CrCo₂Ge Heusler alloy, (110) facet, 6.0 Å film | r2SCAN | net magnetization: 1.03 μ_B/atom
V₂CoNiSi₂ [R-3m] | r2SCAN | net magnetization: 0.38 μ_B/atom
CoAu2Zn5, (100) film, about 8 Å thick (on the ordered crystal's own axes), with Ag for the outermost Au | r2SCAN (remark: doubtful: the cell isn't fully relaxed) | net magnetization: 0.14 μ_B/atom
PtFeO₂ [R-3m], (11-20) facet, 8.3 Å film | WC | net magnetization: 0.92 μ_B/atom
Zr2VMnGe2 [P-4m2], (001) surface, 21.2 Å film | PBEsol (remark: doubtful) | net magnetization: 0.28 μ_B/atom
Fe₄ZnGa [C2/m], (110) facet, 14.0 Å film | HISS | net magnetization: 1.87 μ_B/atom
Fe6Co2N [I4/mmm], (101) surface, 16.5 Å film | r2SCAN | net magnetization: 2.29 μ_B/atom
CrIr [Pmma], (100) facet, 6.3 Å film | PBEsol | net magnetization: 0.24 μ_B/atom
NiGeO3 [R-3], (11-20) surface, 7.4 Å film | HSE03 | net magnetization: 0.40 μ_B/atom
VRuTe3 [R-3] | HISS | net magnetization: 0.46 μ_B/atom
Sc₂ZrCo₃ [P4/mmm] | LDA | net magnetization: 0.00 μ_B/atom
CoCrAs₂ [Pmn2₁], (100) facet, 6.9 Å film | r2SCAN | net magnetization: 0.93 μ_B/atom
HfTiVS4Te2 [Cm] | HSE06+D3(BJ) | net magnetization: 0.20 μ_B/atom
FeCo2Pt5Ni2 [P4/mmm], (110) surface, 7.6 Å film | PBEsol | net magnetization: 0.98 μ_B/atom
Mg₂Sc₂MnS₆, (110) film, about 10 Å thick (on the ordered crystal's own axes), with O for the outermost S | r2SCAN | net magnetization: 0.45 μ_B/atom
tricobalt boride [Pnma], (100) facet, 10.2 Å film | r2SCAN | net magnetization: 1.13 μ_B/atom
PuP [Fm-3m] | BEEF-vdW | net magnetization: 2.50 μ_B/atom [measured: saturation moment per atom 0.21 μB (NaCl type, magnetization)]
MnFe₂Ga [Immm], (010) facet, 6.0 Å film | PBEsol | net magnetization: 1.78 μ_B/atom
Mn₂Ga₂Sn [P-3m1], (10-10) facet, 11.3 Å film | SOGGA | net magnetization: 1.22 μ_B/atom
RuFeSi [Cmcm], (100) surface, 3.8 Å film | rVV10+SOC | net magnetization: 0.63 μ_B/atom
Co4CuAl5 [P4/mmm], (101) surface, 11.1 Å film | PBEsol | net magnetization: 0.18 μ_B/atom
Mn₄AlGa₃Ge₄ [I4mm] | PBEsol | net magnetization: 0.55 μ_B/atom
Fe9AlGa2 [P-3m1] | r2SCAN | net magnetization: 1.81 μ_B/atom
manganese disulphide [P6₃mc], sheet, 2 layers | rev-vdW-DF2 | net magnetization: 0.93 μ_B/atom
Co2BiO6 [P-31m], (11-20) surface, 7.3 Å film | PBEsol | net magnetization: 0.30 μ_B/atom
UFe₂Si₂ [I4/mmm], (100) facet, 7.8 Å film | LDA (remark: doubtful) | net magnetization: 0.08 μ_B/atom
Pd3Pt3CoAl2 [Cm] | SOGGA | net magnetization: 0.25 μ_B/atom
NaVF₄ [P2₁/c], (001) facet, 7.3 Å film | r2SCAN | net magnetization: 0.33 μ_B/atom
La₃Co₂Ni₄ [C2/m], (010) facet, 4.0 Å film | HSE06 | net magnetization: 0.34 μ_B/atom
Ta₃VMn₄Co₈ [Pm-3m] | PBEsol | net magnetization: 1.44 μ_B/atom
vanadium(IV) oxyfluoride [Imm2] | r2SCAN | net magnetization: 0.25 μ_B/atom
Co4Ni8Cu [C2/m] | PBEsol | net magnetization: 0.89 μ_B/atom